| crystal | symmetry | theory | result |
|---|---|---|---|
| SrRh₂O₄ | P2₁/m | harmonic phonons in HSE06 (as a correction to r2SCAN's) | mean phonon frequency by HSE06 375 cm⁻¹; zero-point energy by HSE06 69.7 meV per atom; lowest phonon among the waves that double the cell (negative if imaginary) by HSE06 39 cm⁻¹; top of the phonon spectrum by HSE06 661 cm⁻¹; root-mean-square displacement of Sr along one axis at 0 K by HSE06 0.0394 Å; mean force constant of Sr by HSE06 118 N/m |
| Zn₂SnSiAs₄ | I4̄ | harmonic phonons in HSE06 (as a correction to r2SCAN's) | mean phonon frequency by HSE06 187 cm⁻¹; zero-point energy by HSE06 34.7 meV per atom; lowest phonon among the waves that double the cell (negative if imaginary) by HSE06 55 cm⁻¹; top of the phonon spectrum by HSE06 401 cm⁻¹; root-mean-square displacement of Sn along one axis at 0 K by HSE06 0.0376 Å; mean force constant of Sn by HSE06 181 N/m |
| Mg₄W₂O₉ | C2/c | harmonic phonons in HSE06 (with PBEsol+U's Born charges) | mean phonon frequency by HSE06 386 cm⁻¹; zero-point energy by HSE06 71.8 meV per atom; lowest phonon among the waves that double the cell (negative if imaginary) by HSE06 38 cm⁻¹; top of the phonon spectrum by HSE06 866 cm⁻¹; root-mean-square displacement of Mg along one axis at 0 K by HSE06 0.0503 Å; mean force constant of Mg by HSE06 159 N/m |